Formula  Symmetry  System  Functional  Remark  Result
amorphous multicomponent oxide with In, Ga and Zn cations in a mole ratio of 1:1:2  -  O atom (neighbours Zn at 1.93 Å (which has 4 O), Zn at 2.01 Å (4 O), Zn at 2.03 Å (4 O), In at 2.11 Å (5 O)), defect-free, melt-quenched sample 2  r²SCAN ΔSCF  not checked against measurements; a learned potential made the glass  core-level O 1s binding-energy shift (relative to its element's mean in the defect-free film) 0.27 eV
Mo  Im-3m  exchange of a solute Sn atom with a neighboring Mo vacancy, jump distance 2.73 Å, fractional displacement (0.5, 0.5, 0.5)  PBEsol + a wind-force scattering model  the same calculation in r2SCAN missed its lab check; its sign is often wrong in transition metals  electron-wind coefficient K, the wind's effective charge times the resistivity (negative if pushed along the electron flow) (current along the jump) 57 μΩ cm
3C-CSi  -  Li_C  r²SCAN with HSE06 band edges  an unsure finite-size correction; such peaks were too low in GaN  emission peak if radiative (hole capture at charge +2) 0.95 eV
rutile O2Sn  P42/mnm  C_Sn, neutral, off-site C, vacancy–interstitial-like, defect concentration 1×10²⁰ cm⁻³  r²SCAN + T-matrix and Boltzmann transport  this method missed its lab check  mean phonon-defect scattering rate from the force-constant change alone (1.5 THz) 8.1 ns⁻¹; mean phonon-defect scattering rate from the force-constant change alone (2 THz) 38 ns⁻¹; mean phonon-defect scattering rate from the force-constant change alone (3 THz) 180 ns⁻¹; mean phonon-defect scattering rate from the force-constant change alone (4 THz) 140 ns⁻¹; mean phonon-defect scattering rate from the force-constant change alone (6 THz) 190 ns⁻¹; mean phonon-defect scattering rate from the force-constant change alone (8 THz) 130 ns⁻¹
GaInO4Zn  P2/m  In_Zn, chemically ordered cations, lowest-energy relaxed structure in each charge state  DD-r²SCAN  not checked against measurements  lowest principal value of the elastic dipole (positive if it expands the crystal) (charge +1, Fermi level at the valence band top) 6.1 eV; middle principal value of the elastic dipole (positive if it expands the crystal) (charge +1, Fermi level at the valence band top) 8.5 eV; highest principal value of the elastic dipole (positive if it expands the crystal) (charge +1, Fermi level at the valence band top) 12.8 eV
pair of neutral Se and Lu atoms in vacuum  -  zero of energy at infinitely separated atoms, lowest electronic state obtained  scalar-relativistic PBE0  not checked against measurements  interaction energy (0.8 Å apart) 489.9 eV; interaction energy (0.9 Å apart) 301.4 eV; interaction energy (1 Å apart) 189.5 eV; interaction energy (1.1 Å apart) 120.6 eV; interaction energy (1.2 Å apart) 77.73 eV; interaction energy (1.3 Å apart) 50.67 eV
(0001) face of beta-Si3N4 carrying 6.0 NH2 and 6.0 NH groups per square nanometer  -  etch step (*N)2(*NH)Si(CH3) + HF(g) → (*N)2SiF(CH3)···*NH2 (HF adding across the Si-N back bond (to *NH)), 1.50 nm² surface cell  r²SCAN+rVV10  not checked against measurements  adsorption energy before reaction (negative if bound) -0.79 eV; reaction energy (from the separated reactants to the product) 0.44 eV; reaction energy (from the separated reactants to the product, at the best site found) 0.37 eV
elementary step cyclo[CCHCH(O)CHCHCH]* → cyclo[CCCH(O)CHCHCH]* + H* on the Ir(211) surface  -  -  RPBE//rev-vdW-DF2  -  activation barrier from the adsorbed reactant 0.77 eV
Au  Fm-3m  freestanding 1.19-nm-thick (111)-oriented thin film, 5-monolayer film, J ∥ [10-1], 300 K  DFT-r2SCAN  not checked against measurements  ballistic conductance per width (Fermi level shifted by -0.2 eV) 14.0 G₀/nm; ballistic conductance per width (Fermi level shifted by -0.1 eV) 14.2 G₀/nm; ballistic conductance per width (Fermi level shifted by +0.1 eV) 14.3 G₀/nm; ballistic conductance per width (Fermi level shifted by +0.2 eV) 14.3 G₀/nm
MoSi2  -  step running along the [1-11] direction on the (110) facet, C11b structure, unreconstructed, one layer high, from the vicinal (3 2 -1) surface with terraces 9.8 Å wide, third lowest-energy edge termination in PBEsol at midway chemical potentials, whose least coordinated atom is Mo with 5 neighbours, with 1 fewer Si atom per period than the crystal and its terraces would have  r²SCAN+rVV10 on rescaled PBEsol geometries  such dipoles came out smaller than the few measured ones  step dipole moment per period (positive if it lowers the work function) 0.405 D
NTi2  P42/mnm  Ta_Ti  DFT-r2SCAN  -  magnetic moment of Ta 0.0 μB; relaxation volume 1.8 Å³; shortest Ta-N distance 2.10 Å
amorphous ternary oxide containing indium and gallium in a mole ratio of 1 to 2  -  O atom (bonded to 1 In and 2 Ga; 3.08 Å from the defect) at an O vacancy (charge +2; the missing O was bonded to 1 In and 2 Ga; nearest metals Ga at 1.7 Å, Ga at 1.9 Å, In at 2.2 Å, In at 3.2 Å and Ga at 3.5 Å)  DFT-r2SCAN  such values missed their lab check; a learned potential made the glass  quadrupole coupling C_Q of ¹⁷O 4.99 MHz; field-gradient asymmetry η 0.55
indium and niobium co-doped tetragonal-phase HfO2 (P42/nmc), at 3.12% and 3.12% of cation sites, respectively  -  zero pressure, one Hf30InNbO64 SQS  DFT (LDA)  the same calculation in r2SCAN+rVV10 missed its lab check; functionals disagree widely  mean static permittivity (at fixed strain) 63.9; lowest principal static permittivity (at fixed strain) 18.2; middle principal static permittivity (at fixed strain) 83.0; highest principal static permittivity (at fixed strain) 90.6
TiN(001)/a-SiO2/TiN(001) stack with 1.7 extra O atoms per nm²  -  model's 38 Ti atoms bonded to six N in the electrode in a stack  PBEsol on r²SCAN geometries  atoms' shifts narrowly missed their lab check; one small model of the interface  mean initial-state Ti 2p binding-energy shift (relative to the mean line inside the electrode) -0.03 eV; lowest initial-state Ti 2p binding-energy shift (relative to the mean line inside the electrode) -0.16 eV; highest initial-state Ti 2p binding-energy shift (relative to the mean line inside the electrode) 0.10 eV
gaseous AlMeBr2  -  name: dibromo(methyl)aluminium  ωB97X-D3(BJ)  -  Hirshfeld charge on the Al atom 0.51 e; Hirshfeld charge on the methyl ligand -0.14 e; Hirshfeld charge on each Br atom -0.18 e
amorphous multicomponent oxide with In, Ga and Zn cations in a mole ratio of 1:3:6  -  Zn atom (bonded to 4 O; 3.60 Å from the defect) at an O vacancy holding one H (charge -1; as H on metal; the missing O was bonded to 1 In, 2 Ga and 1 Zn; nearest metals Ga at 1.7 Å, Ga at 1.7 Å, Zn at 1.9 Å, In at 2.6 Å and Ga at 3.2 Å)  LAK on r²SCAN geometries  such values missed their lab check; a learned potential made the glass; metals trap two of the electrons, and in HSE06 such forms are almost never as stable as charge +1  quadrupole coupling C_Q of ⁶⁷Zn 49.3 MHz
lattice diffusion of S in fcc Rh  -  -  DFT-PBEsol  the same calculation in r2SCAN missed its lab check  migration barrier of the pair of substitutional S and a vacancy on Rh sites 1.11 eV; migration barrier of the S interstitial or interstitialcy 1.97 eV
OH-terminated a-SiO2, 4.1 OH/nm²  -  etch step (*O)2Si(OH)2 + HF(g) → (*O)2SiF(OH) + H2O(g) (HF replacing OH, with a neighbouring group of the surface as the proton's relay), reactant-state bonds at one Si centre: r(Si–O) = 1.60/1.63/1.64/1.64 Å, cell area = 1.45 nm²  ωB97M-V//r²SCAN+rVV10 with a CCSD(T) cluster correction  r2SCAN+rVV10 missed its lab check on barriers; one patch of a glass that a learned potential made; one site of one small amorphous model; the surface is metastable, as it has a lower form  activation barrier (from the adsorbed state) 1.09 eV; transition-state energy (relative to the separated reactants) 0.39 eV; reverse barrier (from the adsorbed products) 0.73 eV
reaction [Zr(OH)2(H2O)6]²⁺ + H2O2 ⇌ [Zr(O2)(H2O)6]²⁺ + 2 H2O in aqueous solution  -  ligand, in any protonation state: peroxide  DLPNO-CCSD(T)/CBS//B3LYP-D4 plus ωB97M-V/SMD solvation with no outer waters  not checked against measurements, and ωB97M-V/SMD's mean absolute error on binding constants is 8.1 log units  log10 of the equilibrium constant at 25 °C 10.3
amorphous In-Ga-Zn oxide (In:Ga:Zn = 4:1:1)  -  In atom (bonded to 4 O; 1.74 Å from the defect) at an O vacancy holding one H (charge -1; as H on metal; the missing O was bonded to 4 In; nearest metals Ga at 1.7 Å, In at 1.7 Å, In at 1.8 Å, In at 3.2 Å and Zn at 3.6 Å)  LAK on r²SCAN geometries  such values missed their lab check, which had only other elements; a learned potential made the glass; it may ionize in a larger cell; metals trap two of the electrons, and in HSE06 such forms are almost never as stable as charge +1  quadrupole coupling C_Q of ¹¹⁵In -136 MHz
amorphous multicomponent oxide with In, Ga and Zn cations in a mole ratio of 1:1:4  -  O atom (of a hydroxyl; neighbours Ga at 1.92 Å (which has 4 O), Zn at 2.09 Å (4 O), Zn at 2.14 Å (4 O); H at 1.004 Å; 1.0 Å from the defect) at interstitial H (charge +1; as a hydroxyl; nearest metals Ga at 2.5 Å, Zn at 2.5 Å, Zn at 2.5 Å, Zn at 2.6 Å and Zn at 2.9 Å)  r²SCAN with half a core hole  such values missed their lab check; a learned potential made the glass  shift of the onset of the O K-edge absorption (relative to the same atom without the defect) 1.97 eV; shift of the centroid of the O K-edge absorption (relative to the same atom without the defect) 1.20 eV
elementary step SiI* → I* + Si* on the Si-terminated NiSi2(111) slab  -  -  rev-vdW-DF2  this method missed its lab check; the saddle is mainly another motion than the bond's breaking  activation barrier from the adsorbed reactant 0.31 eV
gas-phase dissociative ionization e⁻ + SiF4(NHMe2) → SiF4⁺ + HNMe2 + 2 e⁻  -  -  r²SCAN-D4//ωB97X-D3(BJ)  not checked against measurements  thermochemical threshold energy at 0 K 15.29 eV
pair of neutral Cd and Lu atoms in vacuum  -  lowest-energy electronic solution found  scalar-relativistic r²SCAN  -  highest occupied orbital energy (1.5 Å apart) -4.27 eV; highest occupied orbital energy (1.6 Å apart) -4.16 eV; highest occupied orbital energy (1.8 Å apart) -3.88 eV; highest occupied orbital energy (2 Å apart) -3.65 eV; highest occupied orbital energy (2.2 Å apart) -3.83 eV; highest occupied orbital energy (2.4 Å apart) -3.66 eV